Calculated properties

We ran RPBE + a Boltzmann size-effect model on C15 Al$_{2}$Lu (averaged over orientations, single crystal with fully diffuse surfaces) (remark: not checked against measurements; its bulk resistivity comes from a calculation that missed its lab check) and found that its thin-film resistivity at 295 K and 5 nm thickness is 37.4 μΩ cm, its thin-film resistivity at 295 K and 10 nm thickness is 30.2 μΩ cm, its thin-film resistivity at 295 K and 20 nm thickness is 26.5 μΩ cm and its thin-film resistivity at 295 K and 50 nm thickness is 24.3 μΩ cm. When beta-ZrSi (Cmcm) ((100) top surface, current along [001], single crystal with fully diffuse surfaces) is calculated with r²SCAN + a Boltzmann size-effect model (remark: not checked against measurements; its bulk resistivity comes from a calculation that missed its lab check), the thin-film resistivity at 295 K and 5 nm thickness is 33.8 μΩ cm, the thin-film resistivity at 295 K and 10 nm thickness is 23.2 μΩ cm and the thin-film resistivity at 295 K and 20 nm thickness is 17.2 μΩ cm. We ran r²SCAN + a Boltzmann size-effect model on Sm-type Li ((10-11) top surface, current in that plane and perpendicular to [-12-10], single crystal with fully diffuse surfaces) and found that its thin-film resistivity at 295 K and 5 nm thickness is 19.3 μΩ cm, its thin-film resistivity at 295 K and 10 nm thickness is 14.2 μΩ cm and its thin-film resistivity at 295 K and 20 nm thickness is 11.4 μΩ cm. When C54 TiSi$_{2}$ (Fddd) ((110) top surface, current along [1-10], single crystal with fully diffuse surfaces, with a the shortest axis and c the longest) is calculated with r²SCAN + a Boltzmann size-effect model (remark: not checked against measurements; its bulk resistivity comes from a calculation that missed its lab check), the thin-film resistivity at 295 K and 5 nm thickness is 22.8 μΩ cm, the thin-film resistivity at 295 K and 10 nm thickness is 17.0 μΩ cm and the thin-film resistivity at 295 K and 20 nm thickness is 13.9 μΩ cm.